Computed values

Crystal	Space group	System	Method	Remark	Result	lab value
PtCuAl3	P3m1	neutral vacant platinum site, under +2% of biaxial strain in the (0001) plane, 45-atom cell	DFT-r2SCAN	doubtful	density of states within about 0.4 eV of the Fermi level 0.207 states/eV per atom	-
LuGaO3(11-20) slab	R3c	8.1 Å film	DFT-r2SCAN	-	electron affinity 3.56 eV	-
In3GaTeSe3	Cm	-	PET-MAD-S 1.6 (machine-learned potential)	doubtful: it includes the strain energy of another functional's geometry	formation energy -0.60 eV per atom	-
WS2	P63/mmc	2D sheet, 1 layer	PBE+D3(BJ)	-	mean electron effective mass 0.31 electron masses	-
RbK2AuO	P4/mmm	-	PW91	doubtful	hole mass (harmonic mean over directions) 1.738 m_e	-
wurtzite ZnS(10-10) slab	-	13.3 Å film	PBE0@PBE	-	calculated smallest direct gap 4.054 eV	bulk ZnS (2H, P63mc): band gap 3.91 eV (2 K, gap at Gamma)
ScAlN2	P4/mmm	(110) surface, 6.4 Å film	DFT-PBE	-	ionization potential 3.62 eV	-
HfWO4	Cmmm	-	DFT-PBE	-	elastic Debye temperature 424.2 K	-
orthorhombic AgInS2(010) slab	-	12.3 Å film	SCAN	-	electron affinity 4.65 eV	-
Ga4AlP2N3	Cm	-	DFT-PBE	-	mean distance from P to its 4 nearest neighbours 2.310 Å; mean distance from N to its 4 nearest neighbours 2.023 Å	-
Pt2GeSi	-	thin film exposing the (100) face, about 7 Å thick (on the ordered crystal's own axes), with Ta for the outermost Ge	RPBE	-	density of states within about 0.2 eV of the Fermi level 0.419 states/eV per atom	-
ZnCdGa4O8	F-43m	-	DFT-PBEsol	-	mean electronic relative permittivity 4.389; long-wavelength refractive index (mean over directions) 2.095; birefringence (extraordinary less ordinary index) 0.000	-
CdPbSSe	R3m	In substituting for Cd, 1 in 7	DFT-PBEsol	-	lattice constant a 4.067 Å; lattice constant c 20.01 Å; mean distance from the doped site to its 6 nearest neighbours 2.807 Å; change in volume per atom 0.431 %	-
Al3InPAs2Sb	Amm2	neutral indium-on-aluminum antisite defect (next to 2 As, 2 P and 2 Sb), 32-atom cell, from the pure elements	PET-OMat-S (machine-learned potential)	-	formation energy 0.81 eV	-
Mo3S4SeTe	Cm	2D sheet, 2 layers	PBE+D3(BJ)	-	calculated smallest direct gap 1.165 eV	-
phenacite-type Ge3N4(0001) slab	-	4.7 Å film	DFT-PBE	-	surface energy 2.00 J/m²	-
MgZn7O8	P3m1	indium substitutional on zinc (site 7 of 7), 1 in 21	DFT-PBEsol	-	lattice constant a 3.257 Å; lattice constant c 20.89 Å; mean distance from the doped site to its 4 nearest neighbours 2.092 Å; change in volume per atom 1.713 %	-
InTe(101) slab	I4/mcm	10.8 Å film	DFT-PBEsol	-	mean distance to the nearest neighbour 2.876 Å; distance between the film's outermost nuclei 9.014 Å; shortest distance between two atoms 2.669 Å	-
MgAg(10-10) slab	R-3m	4.3 Å film	DFT-PBE	-	work function 3.35 eV	-
SiGe2N4(010) slab	P21/m	4.5 Å film	DFT-r2SCAN	-	surface energy 2.61 J/m²	-
SiGe5N8	I-4	-	DFT (LDA)	-	mean electron effective mass 0.30 electron masses	-
CoPdSi	P-62m	aluminum substitutional on silicon (next to 6 Co and 3 Pd), 1 in 9	DFT-r2SCAN	doubtful	net spin moment of the cell 10.69 μB	-
CoFe	-	thin film exposing the (010) face, about 10 Å thick ({110} on the underlying cubic axes), with Mn for the outermost Fe	DFT-PBEsol	-	density of states within about 0.2 eV of the Fermi level 0.968 states/eV per atom; spin polarisation near the Fermi level -43.78 %; largest spin moment on one atom 3.340 μB	-
ZnSnAsP(010) slab	Cc	12.2 Å film	DFT (LDA)	-	ionization potential 5.18 eV	-
AlBNP	P3m1	(11-20) surface, 9.5 Å film	HSE06@PBE	-	calculated band gap 2.36 eV	-
Li2AgSn2	I41/amd	(001) surface, 14.9 Å film	DFT-PBEsol	-	density of states within about 0.2 eV of the Fermi level 0.426 states/eV per atom	-
AuCuSn8(100) slab	C222	6.7 Å film	DFT-PBE	-	mean distance to the nearest neighbour 2.779 Å; distance between the film's outermost nuclei 4.540 Å; shortest distance between two atoms 2.678 Å	-
ZrTiC2(010) slab	Pmmn	6.8 Å film	MACE-MPA-0 (machine-learned potential)	-	surface energy 2.09 J/m²	-
CuO	-	thin film exposing the (101) face, about 8 Å thick, with Se for the outermost O	DFT-PBEsol	-	density of states within about 0.2 eV of the Fermi level 0.475 states/eV per atom; spin polarisation near the Fermi level 5.38 %; largest spin moment on one atom 0.266 μB	-
WMoS2Se2	Pm	2D sheet, 2 layers	DFT (LDA)	doubtful	electron affinity 5.22 eV	-
W2Ta(10-10) slab	P-3m1	3.9 Å film	WC	-	density of states within about 0.2 eV of the Fermi level 1.218 states/eV per atom	-
Ga4TeSeS2	P3m1	neutral H interstitial, 32-atom cell, from the pure elements	MACE-MPA-0+D3(BJ) (machine-learned potential)	-	formation energy 0.76 eV	-